Calculated properties

MgMnF6 [P312]
functional: DFT-PBEsol
bulk modulus B: 65 GPa

tetragonal ZrTa2Fe3 [P4/mmm], FM
functional: DFT-HSE06
near-Fermi-level density of states (DOS, window half-width ≈ 0.4 eV): 0.610 states/eV per atom
spin polarisation near the Fermi level: -7.09 %
maximum local spin moment: 2.741 μ_B

triclinic NiCO5 [P1], parallel spins
functional: DFT (LDA)
calculated band gap Eg: 0.23 eV

trigonal Ga4Al4Te3SeS4 [P3m1]
functional: r2SCAN+D3(BJ)
average volume per atom: 25.3 Å³ per atom